DFT results

Hf$_5$InN$_6$ (space group C2/m) by LAK -> density of states within about 0.4 eV of the Fermi level 0.229 states/eV per atom
BrINbO, sheet, biaxially strained in plane by +1.5% by rVV10 -> energy relative to the unstrained cell 3.799 meV/atom, mean in-plane stress, positive in tension 1.176 N/m
PtNi3GeSi3 (space group Pm) by DFT (PBE) -> volume 13 Å³ per atom
HfO$_5$Ti$_2$ (space group Cm), +2.4% equibiaxial strain in (001) by MACE-MPA-0 (machine-learned potential) -> volume 13 Å³ per atom